Na₃OCl (Pm3̄m, no. 221), +2% biaxial strain in the (001) plane / r2SCAN / calculated bandgap 2.61 eV
ordered Zr₀.₂₅Ti₀.₇₅O₂ (P4̄m2, no. 115) / SCAN / calculated bandgap 2.47 eV
tungsten triselenide (Pm3̄m, no. 221) / HSE06 / calculated bandgap 0.00 eV
4H-SiC (P63mc), -3% uniaxial strain along [0001], other dimensions held / HSE06 / calculated bandgap 3.01 eV [experimental value: unstrained SiC (4H, P63mc): band gap 3.26 eV (300 K)]